Calculated properties

| Crystal | Symmetry | System | Method | Remark | Result |
|---|---|---|---|---|---|
| an O vacancy with added N near the interface of amorphous HfO2 on amorphous InGaZn4O7 | - | 0.2 Å into the amorphous HfO2 from interface 1 | HSE06 hybrid DFT | one site in one model; this method missed its lab check | isotropic 14N hyperfine parameter at the most spin-polarized atom in charge state +2 25.0 MHz |
| surface reaction RuF5* → RuF4* + F* on CsCl-type RuSi (110), Ru/Si-terminated, carrying 10.3 F per nm² beforehand | - | supercell area of 0.97 nm² | r²SCAN+rVV10//rev-vdW-DF2 | the same calculation in rev-vdW-DF2 missed its lab check on clean surfaces' barriers; the layer has a lower arrangement that the search missed; the surface itself rearranges; counts from the reactant's rearranged layer; the top may be too high, as its layer is in a higher form than the reactant's; the search may have missed a lower arrangement of the layer; may include a further rebuilding of the surface; the layer is metastable; any barrier to entering the layer is left out; no saddle was found on the path | peak energy of the proposed reaction pathway with respect to the gaseous reactant -4.64 eV |
| MoC | P-6m2 | dissolved Y, rich limits set by the pure elements or spontaneous vacancies, ignoring other compounds | optB86b-vdW on r²SCAN geometries | the same calculation in r2SCAN missed its lab check | equilibrium activation energy Q for diffusion via Mo vacancies in the Mo-rich limit, measured from its lowest-energy site 8.44 eV; equilibrium activation energy for diffusion by the Mo vacancy mechanism, relative to its most stable site (C-rich limit) 7.98 eV |
| MgZnSe2 | P-4m2, tetragonal | nickel atom occupying a zinc lattice site (NiZn), ordered phase of the alloy | HSE06 hybrid DFT | this method missed its lab check on levels | 0–0 transition energy for hole capture starting from charge state -1 2.24 eV; lattice relaxation energy for hole capture by the -1 charge state 0.25 eV; mean phonon energy ħω for hole capture at q = -1 33 meV; HR factor S, lower limit (h⁺ capture, charge state -1) 7.6; classical nonradiative hole-trapping barrier (defect charge -1 before capture) 4.01 eV; PL peak position for radiative hole capture by the -1 charge state 1.99 eV |
| bare Ru(0001) | - | band of the umbrella of CH3 bonded to Pt (the lower in wavenumber of 2 such; 2 modes per cell) at the reacting site after the step Pt(MeCp)Me3 → C9H15Pt* + H* (Pt(MeCp)Me3 dissociates at a C-H bond of the ring's methyl), 1.0 nm² cell | rev-vdW-DF2 | such values missed their lab check in r2SCAN+rVV10; the product may have lower forms | intensity-weighted mean harmonic frequency 1205 cm⁻¹ |
| 4H-SiC(000-1), with one H on each top C atom, after adsorbing 1.0 HF per nm² | - | reaction HF(g) → HF(surface, split or whole), 0.98 nm² cell | RPBE//r²SCAN+rVV10 | r2SCAN+rVV10 missed its lab check on metals; a rebuilt layer, which a real surface needn't reach; on the hexagonally stacked one of this polytype's two terraces | mean energy change of the reaction on going from zero to this coverage -0.54 eV |
| rutile SnO2 | P42/mnm | In on Sn's site next to Sb on Sn's site, in its lowest form at each charge | HSEsol | not checked against measurements | P_min (q = 0), lowest principal value of the elastic dipole tensor P_ij (P > 0 for expansion) 1.3 eV; intermediate eigenvalue of the elastic dipole tensor in charge state 0 (positive for lattice expansion) 1.5 eV; maximum eigenvalue of the elastic dipole tensor P_ij for q = 0 (positive = expansive) 2.1 eV |
| sphalerite-type AlN with Li and P occupying 12.5% and 12.5% of the cation sublattice, respectively | - | zero pressure, one Al36Li6P6N48 SQS | DFT (PBEsol) | not checked against measurements | relative energy with respect to the wurtzite phase -86.3 meV per formula unit |
| amorphous phase of InGaZnO4 (3 K/ps quench) | - | O atom (bonded to 3 In and 1 Zn at 2.01 to 2.23 Å), pristine, quenched model 6 | LAK on r²SCAN geometries | such values missed their lab check; a learned potential made the glass | ¹⁷O quadrupolar coupling constant C_Q 2.43 MHz |
| gaseous CrO2Br2 | - | name: dibromodioxochromium | binary-encounter-Bethe (BEB) theory on G0W0 levels//ωB97X-D3(BJ) | not checked against measurements | rate coefficient for ionization by electron impact (Maxwell–Boltzmann distribution, k_BT_e = 2 eV) 2.7e-16 m³/s; rate coefficient for ionization by electron impact (Maxwell–Boltzmann distribution, k_BT_e = 3 eV) 2.5e-15 m³/s; rate coefficient for ionization by electron impact (Maxwell–Boltzmann distribution, k_BT_e = 5 eV) 1.8e-14 m³/s; rate coefficient for ionization by electron impact (Maxwell–Boltzmann distribution, k_BT_e = 10 eV) 9.6e-14 m³/s |
| CuCl(110) | - | ligand transfer Cl* + Zn(CH3)2 → CH3* + ZnCl(CH3), which hands CH3 to a top Cu atom (originally bonded to 3 Cl), 1.60 nm² cell | transition-state theory on RPBE//r²SCAN+rVV10 | r2SCAN+rVV10 missed its lab check on barriers; a lower path may exist; the whole slab distorted, so it may not be the real surface | log10 of the gas-surface reaction rate per open site in s⁻¹ at 1 Torr and 150 °C, gas phase as the initial state -9.8; log10 of the gas-surface reaction rate per open site in s⁻¹ at 1 Torr and 250 °C, gas phase as the initial state -7.7; log10 of the gas-surface reaction rate per open site in s⁻¹ at 1 Torr and 350 °C, gas phase as the initial state -6.2 |
| AlN | - | carbon atom occupying a nitrogen lattice site paired with an aluminum vacancy defect (CN–VAl), net spin moment: 0 μB for charge 0, 1 μB for charge -1, metastable defect configuration for charge -1 | DD-r²SCAN | it has rearranged away from the named sites; one charge is never the lowest (negative U); the same atoms are lower as another defect | (0/-) charge transition level above the VBM 4.49 eV; (0/-) charge transition level below the CBM 2.16 eV |